Calculations on a sheet of HfZr2TiS8 (Pm) (2 layers) with r2SCAN+D3(BJ) yield a direction-averaged hole mass m$_h$ (harmonic mean) of 0.259 m0. With r2SCAN meta-GGA, we obtain for In$_4$Al$_2$P$_2$SbAs$_3$ (Pm, monoclinic) a direction-averaged hole mass m$_h$ (harmonic mean) of 0.134 m0, a median energy of optical transitions of 4.144 eV and a formation energy referenced to the Pm phases of In$_2$AlPAs$_2$ and In$_2$AlPSb$_2$ of 13.83 meV/atom. With WC, we obtain for Ag$_2$BiSbF$_8$ (I4/mmm, tetragonal) (remark: doubtful) a direction-averaged hole mass m$_h$ (harmonic mean) of 7.468 m0. With r2SCAN meta-GGA, we obtain for ordered K$_{0.5}$Na$_{0.5}$C (Pnma, orthorhombic) a direction-averaged hole mass m$_h$ (harmonic mean) of 1.992 m0.